| Formula | Case | Method | Remark | G_rel of the 4th intermediate (adduct, 25 °C, separated reactants as reference) [kJ/mol] | ΔG (separated reactants → TS5, H transfer, T = 25 °C) [kJ/mol] | ΔG for forming the fifth intermediate, an adduct, from the separate reactants at 25 °C [kJ/mol] | ΔG‡ of the Si-N bond-breaking transition state TS6 with respect to the separated reactants at 25 °C [kJ/mol] | ΔG of the product complex vs. separated reactants (25 °C) [kJ/mol] |
|---|---|---|---|---|---|---|---|---|
| the aqueous cleavage of the Si-N bond of Si(NH2)2(OH)-NHSiH3 (a cluster model of silicon nitride) by acid hydrolysis with H3O⁺ | 6 further explicit waters, etchant at 1 mol/L, associative path | r2SCAN-D4/SMD//B3LYP-D4 | this method missed its lab check | -36.9 | -24.1 | -32.8 | -17.5 | -111.9 |